According to r2SCAN+SOC, Mo5 Nb1 (C2/m) has a density of electronic states g(E) within roughly 0.4 eV on either side of the Fermi level of 0.526 states/eV per atom.
According to r2SCAN+SOC, Ta1 Ti1 (P4/nmm) has a density of electronic states g(E) within roughly 0.2 eV on either side of the Fermi level of 1.722 states/eV per atom and a Fermi-surface average of vF of 3.341 10⁵ m/s.